First-principles data

the gas-phase reaction CuF → Cu + F was studied in a collision-limit estimate on r²SCAN-D4//PBE0-D3(BJ) (remark: not checked against measurements), where its log10 k∞ (s⁻¹), upper bound, 200 °C equals -30.4, its log10 k∞ (s⁻¹), upper bound, 300 °C equals -22.5 and its log10 k∞ (s⁻¹), upper bound, 400 °C equals -16.9.